Calculated properties

DFT-PBEsol predicts that 10H-SiC (No. 156) (ε_biax = +1% in the (10-10) plane) has a strain energy of 3.475 meV atom⁻¹ and a mean biaxial stress (tension positive) of 5.305 GPa.
DFT-PBEsol gives Sr₂ScO₃Cl (No. 129) (uniaxial [110] strain of -3%) a strain energy of 7.803 meV atom⁻¹ and a uniaxial stress (tension positive) of -5.125 GPa.
DFT-r2SCAN gives Cd₂ZnTe₃ (No. 156) (ε_biax = +1% in the (0001) plane) a strain energy of 1.558 meV atom⁻¹ and a mean biaxial stress (tension positive) of 0.749 GPa.
DFT-r2SCAN predicts that Al5P4As (I-4m2) (-3.6% uniaxial strain along [100], other dimensions held) has a strain energy of 14.80 meV atom⁻¹ and a uniaxial stress (tension positive) of -6.431 GPa.
DFT-PBEsol gives stannite Cu₂HgSnTe₄ (biaxially strained by +2.25% in the (001) plane, cell otherwise fixed) a strain energy of 9.683 meV atom⁻¹ and a mean biaxial stress (tension positive) of 2.221 GPa.
DFT-PBEsol predicts that CdMgZnSSe2 (Cc) (+0.75% uniaxial strain along [010]) has a strain energy of 0.229 meV atom⁻¹ and a uniaxial stress (tension positive) of 0.403 GPa.
DFT-PBEsol predicts that K2SnSe3 (P-1) (-1.5% biaxial strain in the (001) plane) has a strain energy of 1.077 meV atom⁻¹ and a mean biaxial stress (tension positive) of -0.352 GPa.
DFT-PBEsol predicts that ZnInAlS₄ (No. 82) (ε_biax = +1.5% in the (100) plane) has a strain energy of 1.813 meV atom⁻¹ and a mean biaxial stress (tension positive) of 0.857 GPa.
r2SCAN+D3(BJ) gives TiP₂O₆F₂ (No. 164) (biaxially strained by +1.5% in the (0001) plane, cell otherwise fixed) a strain energy of 4.945 meV atom⁻¹ and a mean biaxial stress (tension positive) of 4.059 GPa.
DFT-PBEsol gives Al₆N₅P (No. 157) (ε_biax = -2.4% in the (0001) plane) a strain energy of 17.06 meV atom⁻¹ and a mean biaxial stress (tension positive) of -9.989 GPa.
r2SCAN+rVV10 predicts that Sr₂TeI₂ (No. 164) (biaxially strained by +2% in the (0001) plane, cell otherwise fixed) has a strain energy of 4.527 meV atom⁻¹ and a mean biaxial stress (tension positive) of 0.875 GPa.
DFT-HSE06 gives GaAl₂NP₂ (No. 156) (ε_biax = -1% in the (0001) plane) a strain energy of 2.946 meV atom⁻¹ and a mean biaxial stress (tension positive) of -2.628 GPa.